Computed values

crystal & symmetry & system & theory & result \\
\hline
MoNb2TaGe8 & Pm & V_Ge⁰ (site 6 of 8), 24 atoms/cell & r2SCAN meta-GGA & density of states within about 0.4 eV of the Fermi level 0.497 states/eV per atom \\
Al4Ni2TaTi & Pmm2 & - & SCAN+rVV10 & volume 14.0 Å³ per atom \\